Calculated properties

Y2Sc3N5 [Immm]
functional: DFT-PBEsol
softest optical mode frequency at q = 0 (negative if unstable): 95.67 cm^-1

Ga3PAsSb [P3m1]
functional: PET-OMat-S (machine-learned potential)
softest optical mode frequency at q = 0 (negative if unstable): 45.04 cm^-1